Ti₂SiO₆ (space group Cc)
functional: vdW-DF3-opt1
remark: doubtful: it includes the strain energy of another functional's geometry
mixing energy relative to SiO₂ and TiO₂ in the C2/c structure: 8.169 meV/atom